Crystal	Space group	System	Method	Remark	Result
Sn2Hf2S5Se3	P3m1	Al on the Sn site (Al_Sn) (next to 3 S and 3 Se), site fraction 1/6	Hartree-Fock	doubtful: the run may have ended in a false, metastable or unconverged electronic or spin state	net spin moment of the cell 0.000 μB; largest spin moment on one atom 0.000 μB
AmSb (americium monoantimonide)	R-3m	Ga on the Sb site (Ga_Sb), site fraction 1/14	r2SCAN meta-GGA	doubtful: it includes the strain energy of another functional's geometry	substitution energy 1.96 eV
WTa4Te10	Cm	neutral vacancy on the Te sublattice (V_Te) (site 2 of 10), 45 atoms per supercell, pure elements as reference	mBEEF	doubtful: it includes the strain energy of another functional's geometry	defect formation energy 1.09 eV
AlIn3As2Sb2	P3m1	-	PET-MAD-S 1.6 (machine-learned potential)	-	shear modulus (Hill average) 24.34 GPa; Young's modulus (Hill average) 63.06 GPa; elastic constant C11 82.68 GPa; elastic constant C12 36.20 GPa; elastic constant C13 29.71 GPa; elastic constant C33 107.0 GPa
Cr3Si-type PtNb3	-	Ru on the Pt site (Ru_Pt), x_Ru = 12.5%	r2SCAN meta-GGA	-	lattice constant a 5.168 Å; mean distance from the doped site to its 12 nearest neighbours 2.866 Å; change in volume per atom -0.168 %
AlB2-type vanadium diboride	P6/mmm	Co on the vanadium site (Co_V), x_Co = 25%	PBEsol+DMFT	-	largest lasting moment of a d shell in the paramagnet 0.351 μB; largest instantaneous moment of a d shell 1.793 μB
Au6Ag5Cu	Immm	(001) surface, 6.1 Å film	PET-OMAD-S (machine-learned potential)	-	surface energy 1.21 J/m2
AlScGaN2P	Cm	-	PET-OMAD-S (machine-learned potential)	-	volume 14.9 Å³/atom
In5NAs3Sb	R3m	(11-20) surface, 8.4 Å film	HSE06 hybrid DFT	-	theoretical smallest direct gap 0.984 eV
LiRhGa2	Fm-3m	neutral Li-on-Rh antisite, 64-atom cell	r2SCAN meta-GGA	-	density of states within about 0.4 eV of the Fermi level 0.326 states/eV per atom
In3ZnBa	I4mm	Al on the Zn site (Al_Zn), site fraction 1/5	WC	-	density of states within about 0.4 eV of the Fermi level 0.346 states/eV per atom
D019 WIr3	P63/mmc	Ta substituting for W, 16.7% Ta	r2SCAN meta-GGA	-	density of states within about 0.4 eV of the Fermi level 0.507 states/eV per atom